Computed values

compound	symmetry	case	theory	remark	result
Pb5STe2Se2	Imm2	uniaxial strain ε = +1.5% along [010]	GFN1-xTB (tight binding)	-	energy relative to the unstrained cell 5.032 meV/atom; uniaxial stress, positive in tension 3.869 GPa
In2Al4As5Bi	P3m1	-1.5% equibiaxial strain in (0001)	r²SCAN	-	energy relative to the unstrained cell 5.402 meV/atom; mean in-plane stress, positive in tension -2.244 GPa
Ca2Pd3AgGa4	P-4m2	+1% (001) biaxial strain, out-of-plane dimension fixed	r²SCAN	doubtful	energy relative to the unstrained cell 1.746 meV/atom
Mn5CoNi	R3m	+1% equibiaxial strain in (0001)	PET-OMAD-S (machine-learned potential)	-	energy relative to the unstrained cell 3.523 meV/atom; mean in-plane stress, positive in tension 5.378 GPa
zirconium disilicide (ZrSi2)	Cmcm	-1% equibiaxial strain in (010)	PET-MAD-S 1.6 (machine-learned potential)	-	energy relative to the unstrained cell 2.963 meV/atom; mean in-plane stress, positive in tension -2.879 GPa
TaMo15	Pm-3m	+1% biaxial strain in the (001) plane	EAM (force field)	-	energy relative to the unstrained cell 4.680 meV/atom; mean in-plane stress, positive in tension 4.720 GPa
Nb10Pb7	P-31m	-2.4% biaxial strain in the (0001) plane, other dimensions held	PET-MAD-S 1.6 (machine-learned potential)	-	energy relative to the unstrained cell 22.88 meV/atom; mean in-plane stress, positive in tension -7.604 GPa
CdZnS2	P3m1	+1% equibiaxial strain in (0001)	PET-OMAD-S+D3(BJ) (machine-learned potential)	-	energy relative to the unstrained cell 1.535 meV/atom; mean in-plane stress, positive in tension 1.131 GPa
Sn5Ge10Pb	P3m1	+2% equibiaxial strain in (0001)	PET-OMat-S (machine-learned potential)	-	energy relative to the unstrained cell 6.906 meV/atom; mean in-plane stress, positive in tension 1.853 GPa
Sc2InN	R-3m	+1% uniaxial strain along [0001]	SevenNet-0 (machine-learned potential)	-	energy relative to the unstrained cell 0.736 meV/atom; uniaxial stress, positive in tension 1.345 GPa
scheelite lutetium vanadate	-	+1.6% equibiaxial strain in (001)	r²SCAN	-	energy relative to the unstrained cell 5.047 meV/atom; mean in-plane stress, positive in tension 4.755 GPa
CH3Cl3Sn	Pnma	sheared by +2.4% between the [001] and [010] axes	rVV10	-	energy relative to the unstrained cell 0.174 meV/atom; shear stress 0.126 GPa
La2AsPO8	I-4	-1% uniaxial strain along [100]	r²SCAN	-	energy relative to the unstrained cell 0.509 meV/atom; uniaxial stress, positive in tension -0.959 GPa
Sb4S3Se3	-	isolated sheet, in-plane strain: +1%, biaxial	PET-MAD-S 1.6+D3(BJ) (machine-learned potential)	-	energy relative to the unstrained cell 0.892 meV/atom; mean in-plane stress, positive in tension 0.387 N/m
delafossite ScCuO2	R-3m	+4.5% biaxial strain in the (11-20) plane, other dimensions held	PET-MAD-S 1.6 (machine-learned potential)	-	energy relative to the unstrained cell 57.33 meV/atom; mean in-plane stress, positive in tension 14.31 GPa
TiIr2Ga	I4/mmm	uniaxial strain ε = -2% along [001]	PET-OMat-S (machine-learned potential)	-	energy relative to the unstrained cell 2.849 meV/atom; uniaxial stress, positive in tension -3.116 GPa